Calculated properties

Cu(hfac)2 adsorbed on Al-terminated θ-CuAl2(001) precovered with 1.6 CH3CH(CH2)CH3 per nm² (1.83 nm² cell, hfac: hexafluoroacetylacetonate) was studied in rev-vdW-DF2 (remark: the surface itself rearranges; an adsorbed state may be short-lived; it may split as it lands; the layer has a lower arrangement that the search missed), where its shortest bond between an Cu atom of the adsorbate and an Cu atom of the surface equals 2.39 Å, its smallest bond length between Cu of the adsorbate and Al of the surface equals 2.56 Å, its smallest bond length between O of the adsorbate and Al of the surface equals 1.76 Å, its smallest bond length between C of the adsorbate and Al of the surface equals 2.09 Å, its smallest bond length between F of the adsorbate and Al of the surface equals 2.32 Å and its d_max(Cu-O) within the adsorbate equals 2.20 Å.
Cu(CH3NC(CH3)NCH2) adsorbed on Cu(111) was studied in rev-vdW-DF2, where its shortest bond between an Cu atom of the adsorbate and an Cu atom of the surface equals 2.36 Å, its smallest bond length between C of the adsorbate and Cu of the surface equals 2.16 Å, its smallest bond length between N of the adsorbate and Cu of the surface equals 1.94 Å, its d_max(C-N) within the adsorbate equals 1.46 Å, its C-C bond length of the adsorbed species equals 1.51 Å and its length of the Cu–N bond in the adsorbed state equals 1.89 Å.